DFT results

Task: estimate the r²SCAN result for an O atom (bonded to 2 In and 2 Zn; 2.70 Å from the defect) at an O vacancy (charge +2; the missing O was bonded to 2 In and 1 Zn; nearest metals Zn at 2.0 Å, In at 2.1 Å, In at 2.3 Å, Zn at 2.7 Å and Zn at 3.1 Å) in InGaZnO4 in the amorphous phase (remark: such values missed their lab check; a learned potential made the glass).
Answer: ¹⁷O NMR quadrupolar coupling parameter C_Q -2.69 MHz and asymmetry η_Q of the quadrupole coupling tensor 0.43